Computed values

Crystal; Space group; System; Theory; Result; lab value
scandium indium nitride ScInN2; No. 123; uniaxial strain ∥ [110]: +0.5%; r2SCAN; mean transverse strain -0.139 %; -
C14 HfOs2; -; uniaxial strain ∥ [11-20]: -0.75%; PBE; theoretical band gap 0.00 eV; unstrained HfOs2 (C14, P63/mmc): band gap = 0 eV (a metal, no gap)
scandium bismuth aluminum oxide Sc2BiAlO6; No. 146; -; MACE-MPA-0 (machine-learned potential); volume 11.9 Å³/atom; -
TiHfCN; No. 123; -; WC; "density of states within about 0.2 eV of the Fermi level 0.283 states/eV per atom; mean Fermi velocity 6.878 10⁵ m/s"; -